We ran RPBE on Ga diffusion along the coincident-site Cu(111)/Si$_3$N$_4$(0001) heterointerface (β-Si$_3$N$_4$) (domain-matched at 9:1 surface unit cells, 0° twist, Si$_3$N$_4$ carrying strains of -0.3% and -0.3%) (remark: the same calculation in r2SCAN missed its lab check; an idealized interface) and found that its energy barrier for migration along [$\bar{1}$01] of the pair formed by Ga on a Cu site and a Cu vacancy is 0.96 eV, its energy barrier for migration along [1$\bar{2}$1] of the pair formed by Ga on a Cu site and a Cu vacancy is 0.96 eV, its gallium interstitial or interstitialcy migration barrier in the [$\bar{1}$01] direction is 1.62 eV and its gallium interstitial or interstitialcy migration barrier in the [1$\bar{2}$1] direction is 1.62 eV.